Computed values

1. GaAl7N8 (Cm), Pb on Al's site, an ordered alloy, on the 2a site with 4 N neighbours at a mean 1.90 Å: DD-RSH-CAM (remark: a charge may not be stable; this method missed its lab check on levels) zero-phonon line energy E$_{ZPL}$ for capture of a hole by the defect with charge 0 4.01 eV, reorganisation energy λ for hole capture by a centre of charge 0 0.90 eV, average vibrational quantum for hole capture by a center of charge 0 75 meV, Huang–Rhys factor S (lower bound, hole capture, q = 0) 12.0, crossing-point barrier for nonradiative multiphonon hole capture by the center in charge state 0 2.71 eV, emission peak energy for radiative hole capture in charge state 0 3.11 eV
2. the aqueous cleavage of the W-O bond of WO2(OH)-OWO2OH (a cluster model of WO3) by two HF, 3 further explicit waters, etchant at 1 mol/L, its parts already together, a path on which the metal first binds the new group: ωB97M-V/C-PCM//B3LYP-D4 (remark: this method missed its lab check; the change with temperature is unreliable; the metal has fewer neighbors than in many solids, so may react far more easily than its film; the metal may hold too few waters; ωB97M-V's barriers on metals are below measured ones; forms with a further bridge, which can be much lower, were left out) log10 of the Eyring rate constant per bond (s⁻¹) at 80 °C and 1 M preassociated etchant 3.0
3. gas-phase oxidative addition Ru(acac)2(CO) + HI → RuH(acac)2I(CO), acac: acetylacetonate: ωB97X-D3(BJ) (remark: a species has a lower, rearranged form) Hirshfeld (stockholder) charge of ruthenium in the product 0.47 e
4. InGaZnO4 (R3m), cleavage on the (0001) plane, cation-ordered R3m structure, cut between atomic planes 1.96 Å apart, with O outermost on one side and Ga and O on the other: DFT (r2SCAN) unrelaxed separation energy at an opening displacement of 0.15 Å 0.155 J/m^2, unrelaxed separation energy at an opening displacement of 0.3 Å 0.497 J/m^2, unrelaxed separation energy at an opening displacement of 0.45 Å 0.911 J/m^2, unrelaxed separation energy at an opening displacement of 0.5 Å 1.056 J/m^2, unrelaxed separation energy at an opening displacement of 0.6 Å 1.342 J/m^2, unrelaxed separation energy at an opening displacement of 0.8 Å 1.865 J/m^2
5. AlAs (F-43m) with Be on 3.12% of the Al sites (6.8×10²⁰ cm⁻³), periodic array of neutral dopants, at the undoped r2SCAN lattice, site symmetry -43m: DFT (r2SCAN) (remark: not checked against measurements) avg. NN bond length at the Be atom 2.313 Å, distance of Be from the ideal lattice position 0.00 Å, average first-nearest-neighbor (1NN) distance at the host site prior to substitution 2.459 Å
6. HCOO on CH$_2$CHCH$_2$/Mo(321) at a precoverage of 2.7 CH$_2$CHCH$_2$/nm², 1.11 nm² cell: r²SCAN+rVV10//rev-vdW-DF2 (remark: the same calculation in rev-vdW-DF2 missed its lab check on clean surfaces) formation energy relative to H$_2$O(g), CH$_4$(g) and H$_2$(g) -0.12 eV, change in E$_{ads}$ with respect to the pristine surface (positive = less strongly bound) 0.27 eV
7. an extra Mn atom in organosilicate glass (SiCOH) with one methyl group to each Si, charge +1, Fermi level at mid-gap, mean over cells' lowest sites: r²SCAN+rVV10 on r²SCAN geometries (remark: not checked against measurements; the glass is a bond-switching model) E$_{sol}$ vs. bulk Mn 2.27 eV, solution energy relative to a free Mn atom -1.18 eV
8. clean m-HfO$_2$(001), O atom (bonded to Ru) of intact adsorbed RuO4, coverage 0.95 per nm²: r²SCAN+rVV10 (remark: the surface is metastable, as it has a lower form; a bond of the surface opens) interatomic distance between bonded O and Ru atoms 1.64 Å, z coordinate relative to the highest non-hydrogen atom of the slab without adsorbate 2.6 Å
9. Al vacancy near the interface of Si$_3$N$_4$ on the polar faces of Al$_{0.25}$Ga$_{0.75}$N, 5.8 Å into the Al0.25Ga0.75N from interface 1, the metal face, (0001), of Al0.25Ga0.75N against Si3N4, at a site bonded to 4 N: hybrid DFT (HSE06) (remark: one site in one model; this method missed its lab check) vertical CTL from q = -2 to q = -3 with respect to the Al$_{0.25}$Ga$_{0.75}$N VBM 3.11 eV, E(q = -3, geometry of q = -2) − E(q = -3, relaxed geometry) 0.78 eV, vertical CTL from q = -3 to q = -2 with respect to the Al$_{0.25}$Ga$_{0.75}$N VBM 1.75 eV, E(q = -2, geometry of q = -3) − E(q = -2, relaxed geometry) 0.58 eV, offset ΔQ of the potential energy minima in the configuration coordinate diagram, -2/-3 2.0 amu^½ Å
10. HfZrO4 (Pc), Sr on Hf's site next to interstitial H, polar orthorhombic phase, Hf and Zr in alternate (001) planes, charge -3: DFT (r2SCAN) net atomic charge from Bader analysis for one O atom 2.0 Å from the center of the defect -1.32 e, net atomic charge from Bader analysis for one O atom 2.2 Å from the center of the defect -1.31 e, avg. Bader charge (2 O sites, 2.5 Å from defect center) -1.32 e, net atomic charge from Bader analysis for one Hf atom 2.6 Å from the center of the defect 2.59 e, net atomic charge from Bader analysis for one Zr atom 2.6 Å from the center of the defect 2.58 e, net atomic charge from Bader analysis for one O atom 2.9 Å from the center of the defect -1.33 e
11. adsorbate-free amorphous Al$_2$O$_3$, reaction AlCl3(PMe3)2* + 3 H* (on O) → Al vacancy holding 3 H + AlCl3(PMe3)2(g) at a top Al atom (originally bonded to 3 O), 1.11 nm² cell: ωB97M-V//r²SCAN+rVV10 (remark: not checked against measurements; a state may be metastable; crowded by its periodic images; one patch of a glass that a learned potential made) E$_{des}$ of the etch product 2.23 eV
12. In$_2$O$_3$ (amorphous), O atom (neighbours In at 2.11 Å (which has 6 O), In at 2.14 Å (5 O), In at 2.15 Å (6 O), In at 2.25 Å (6 O)), defect-free, quenched sample 6, 1 eV broadening, energy scale calibrated to ZnO's measured peak: r²SCAN with half a core hole (remark: not checked against measurements; a learned potential made the glass) O K-edge absorption cross section at the 1st of 2 peaks 1.38 Mb, O K-edge absorption cross section at the 2nd of 2 peaks 0.85 Mb
13. otherwise H-covered Ge(001)-2×1, reaction SiCl3* + H* → SiCl2* + HCl(g) (elimination from an adsorbed fragment; the group's Cl leaves with the other site's H, and its Si atom bonds to that site) at the two atoms of one dimer (Ge-SiCl3 and Ge-H), 2.56 nm² cell: r²SCAN+rVV10 (remark: not checked against measurements) E$_a$ 2.80 eV, reverse reaction barrier relative to the adsorbed product state 0.94 eV
14. amorphous In-Zn mixed oxide with a molar In-to-Zn ratio of 1:3, O atom (bonded to 1 In and 3 Zn; 3.16 Å from the defect) at an O vacancy with one H 3.9 Å away (charge -1; as H on metal; the missing O was bonded to 1 In and 3 Zn; the metals nearest to the vacant site are Zn at 1.5 Å, Zn at 1.7 Å, Zn at 1.8 Å, Zn at 2.6 Å and Zn at 2.9 Å): LAK on r²SCAN geometries (remark: such values missed their lab check; a learned potential made the glass; metals trap two of the electrons, and in HSE06 such forms are almost never as stable as charge +1) ¹⁷O quadrupole coupling constant (C_Q) -0.95 MHz
15. α-cristobalite SiO$_2$(101) slab with 4.9 single Si–OH groups per square nanometer of surface, reaction Zr-O-H* + Zr(NMe2)4 → Zr-O-Zr(NMe2)3* + HNMe2 (next cycle's ligand exchange; following O-H* + ZrCl4 → O-ZrCl3* + HCl and then O-ZrCl3* + H2O → O-ZrCl2(OH)* + HCl and then O-ZrCl2(OH)* + H2O → O-ZrCl(OH)2* + HCl and then O-ZrCl(OH)2* + H2O → O-Zr(OH)3* + HCl; the grafted Zr is bonded to one O and one OH of the surface), 1.63 nm² cell: HSE06-D3(BJ)//r²SCAN+rVV10 theoretical energy gap of the unreacted thin slab including surface states 7.48 eV, pre-reaction HOMO level of the slab relative to E$_{vac}$ -8.62 eV, slab ε$_{LUMO}$ referenced to the vacuum level (before reaction) -1.14 eV, theoretical band gap of the thin slab at the transition state (surface states included) 4.56 eV, theoretical thin-slab E$_g$ including surface states after reaction and desorption of any gaseous byproduct 4.28 eV, vacuum-aligned highest occupied eigenvalue of the slab in the final state without any gas-phase product -5.55 eV
16. rhodium (100) surface, bare before adsorption, with 0.9 × 10¹⁴ Cl atoms/cm² adsorbed, reaction Cl(g) → Cl(surface), 1.15 nm² cell: rev-vdW-DF2//r²SCAN+rVV10 (remark: r2SCAN+rVV10 missed its lab check) integral reaction energy at this coverage, averaged from zero coverage -3.82 eV
17. cubic SrTiO$_3$ (Pm-3m) with Y at 6.25% of the Sr positions and a dopant density of 1.0 × 10²¹ /cm³, periodic array of neutral dopants, at the undoped r2SCAN lattice, no spin-orbit coupling: LAK on r²SCAN geometries (remark: not checked against measurements; forms that distort the whole host were lower) number of free electrons per dopant atom 1
18. MgO (Fm-3m, #225), point defect Fe$_{\mathrm{i}}$, charge +3, 5 unpaired electrons, no free-carrier scattering, 1e20 defects/cm³: r²SCAN + T-matrix and Boltzmann transport (remark: this method missed its lab check on dopants that give free carriers; the defect's scattering is probably a little low; leaves out scattering by the defect's spin or reorientation) κ$_L$ (300 K, boundary MFP 20 nm) 13.3 W/(m K), κ$_L$ (300 K, boundary MFP 100 nm) 18.6 W/(m K), κ$_L$ (300 K, boundary MFP 1000 nm) 23.2 W/(m K)
19. the reaction Si2Cl6* → 2 SiCl3* on Co/Si-terminated CoSi(100) precovered with 0.6 iPr-dad per nm², 1.56 nm² cell, iPr-dad: 1,4-diisopropyl-1,4-diazabutadiene: RPBE//rev-vdW-DF2 (remark: the saddle is mainly another motion than the bond's breaking; the clean surface's cell may differ in width; further bonds break past the saddle) ΔE$_{TS}$ relative to the clean surface (gas-phase reference for both) 0.16 eV
20. Ga$_2$O$_3$ (amorphous), O atom (bonded to 3 Ga; 3.68 Å from the defect) at an O vacancy holding one H (charge -1; as H on metal; the missing O was bonded to 3 Ga; nearest metals Ga at 1.4 Å, Ga at 1.5 Å, Ga at 2.6 Å, Ga at 2.8 Å and Ga at 3.4 Å): DFT (r2SCAN) (remark: not checked against measurements; a learned potential made the glass; the structure isn't a minimum in HSE06; metals trap two of the electrons; without the cell's charged background, about 0.2 eV higher per unit of positive charge; with the core hole its sign may differ) O 1s BE shift (initial state only) vs. mean O BE of the defect-free film -0.67 eV, O 1s BE shift (initial state only, same atom, defective minus pristine) -0.02 eV
21. amorphous multicomponent oxide with In, Ga and Zn cations in a mole ratio of 3:1:2, Ga atom (with a share of the trapped electrons; neighbours O at 1.88, 1.88, 2.08 and 2.14 Å; nearest metal In at 2.71 Å; 1.79 Å from the defect) at an O vacancy with one H 2.3 Å away (charge -1; as H on metal; the missing O was bonded to 3 In and 1 Ga; the metals nearest to the vacant site are Ga at 1.8 Å, In at 2.1 Å, In at 2.3 Å, In at 2.7 Å and Zn at 3.0 Å): HSE06 ΔSCF on r²SCAN geometries (remark: not checked against measurements; a learned potential made the glass; the structure isn't a minimum in HSE06; it may ionize in a larger cell; metals trap two of the electrons, and in HSE06 such forms are almost never as stable as charge +1; without the cell's charged background, about 0.2 eV higher per unit of positive charge) gallium 2p core-level binding energy minus its mean value in the film without defects -0.93 eV
22. bare (10-10) face of AlN, F atom (bonded to B, and to Al of the surface; one of 2 alike) of intact adsorbed BF3, coverage 1.08 per nm²: r²SCAN ΔSCF on r²SCAN+rVV10 geometries (remark: its lab check passed, but had no case like this; at best metastable, as a reacted form is lower; a bond of the surface opens) E$_B$(F 1s) (adsorbate-free surface E$_{vac}$ = 0, calibrated to one experimental line) 692.01 eV
23. reaction RuCp2(g) + 5/2 AlH(CH3)2(g) → RuAl(s) + 3/2 Al(CH3)3(g) + 7/2 CH3CCH(g): RPBE//rev-vdW-DF2 (remark: this method missed its lab check, putting depositions too far uphill) ΔE$_{rxn}$ (electronic) 1.77 eV, Gibbs reaction energy at 200 °C, all gases at 1 bar each 0.38 eV, Gibbs reaction energy at 300 °C, all gases at 1 bar each 0.07 eV, Gibbs reaction energy at 400 °C, all gases at 1 bar each -0.24 eV
24. [Au(CH$_2$N$_5$)$_2$]⁻(aq), linear, singlet, ligand bound by 2 ring N; ligand, in any protonation state: 5-aminotetrazolate: B3LYP-D4/C-PCM with 12 explicit outer waters mean Au–N_ring bond distance 2.026 Å, H-bond count with outer waters (solute as donor) 1, n$_{HB}$ accepted from outer-shell waters 8